r²SCAN-D4/SMD//B3LYP-D4 predicts that the aqueous cleavage of the Si-Si bond of Si(SiH3)F2-SiH3 (a cluster model of silicon) by HF with H3O⁺ (3 further explicit waters, etchant at 1 mol/L, its parts already together, associative path) (remark: this method missed its lab check) has a G_rel of the reactant complex (RC) at 25 °C, with the infinitely separated reactants set to zero of 25.8 kJ/mol, a G_rel of the Si–F bond-forming, H-transfer transition state TS1 (25 °C, zero at separated reactants) of 46.0 kJ/mol, a G_rel of the intermediate (adduct, 25 °C, separated reactants as reference) of 41.9 kJ/mol, a relative Gibbs free energy of transition state 2 at 25 °C (Si–Si bond cleavage and H transfer, separated reactants taken as zero) of 107.7 kJ/mol and a ΔG(separated reactants → product complex) at 25 °C of -88.4 kJ/mol.
LC-ωPBE-D3(BJ)/SMD//B3LYP-D4 predicts that the aqueous Ge(OH)₃-OGe(OH)₃ + Cl⁻ reaction (Ge–O cleavage, GeO₂ cluster model) (1 M etchant, 3 more waters treated explicitly, associative channel) (remark: this method missed its lab check) has a G_rel of the reactant complex (RC) at 25 °C, with the infinitely separated reactants set to zero of -0.3 kJ/mol, an activation free energy from the separated reactants to the first transition state (Ge–Cl bond formation) at 25 °C of 29.1 kJ/mol, a G_rel of the intermediate (adduct, 25 °C, separated reactants as reference) of 22.5 kJ/mol, a relative free energy of TS2 at 25 °C (Ge-O cleavage, separated reactants taken as zero) of 72.5 kJ/mol and a ΔG(separated reactants → product complex) at 25 °C of 26.1 kJ/mol.
LC-ωPBE-D3(BJ)/SMD//B3LYP-D4 predicts that the aqueous cleavage of the Si-O bond of Si(OH)3-OPO(OH)2 (a cluster model of phosphosilicate glass) by F⁻ (1 M etchant, 3 more waters treated explicitly, associative channel) (remark: this method missed its lab check) has a G_rel of the reactant complex (RC) at 25 °C, with the infinitely separated reactants set to zero of -26.4 kJ/mol, a G_rel of the Si–F bond-forming, H-transfer transition state TS1 (25 °C, zero at separated reactants) of 3.5 kJ/mol, a G_rel of the intermediate (adduct, 25 °C, separated reactants as reference) of -31.8 kJ/mol, a relative free energy of TS2 at 25 °C (Si-O cleavage, separated reactants taken as zero) of -21.5 kJ/mol and a ΔG(separated reactants → product complex) at 25 °C of -36.9 kJ/mol.
PBE0-D3(BJ)/SMD//B3LYP-D4 predicts that Si–N bond cleavage in Si(NH₂)₃-N(CH₃)₂ (a cluster model of SiCN) by HF₂⁻ in aqueous solution (1 M etchant, 3 more waters treated explicitly, associative channel) (remark: this method missed its lab check) has a G_rel of the reactant complex (RC) at 25 °C, with the infinitely separated reactants set to zero of 5.3 kJ/mol, an activation free energy from the separated reactants to the first transition state (Si–F bond formation) at 25 °C of 31.0 kJ/mol, a G_rel of the intermediate (adduct, 25 °C, separated reactants as reference) of -19.8 kJ/mol, a relative free energy of TS2 at 25 °C (Si-N cleavage, separated reactants taken as zero) of -8.8 kJ/mol and a ΔG(separated reactants → product complex) at 25 °C of -38.0 kJ/mol.